1. InGaZnO4 (space group P2/m), interstitial O, with its cations ordered, net spin 1 μB at charge -1 and 0 μB at charge -2: HSE06 (remark: one charge is never the lowest (negative U); such values missed their lab check) emission FWHM at 0 K for hole capture in charge state -2 0.39 eV
2. product complex of the gas-phase ligand exchange Rh(C2H4)2(acac) + AlH3 → RhH(C2H4)2 + AlH2(acac), singlet; acac: acetylacetonate: ωB97X-D3(BJ) r(Rh–O) of the scissile bond 2.56 Å, Rh–O Mayer BO (bond cleaved in the reaction) 0.06, r(Al–H) of the scissile bond 3.41 Å, Al–H Mayer BO (bond cleaved in the reaction) 0.00, d(Rh–H) for the bond formed by the reaction 1.50 Å, rhodium-hydrogen bond order from Mayer analysis for the bond that the reaction forms 0.95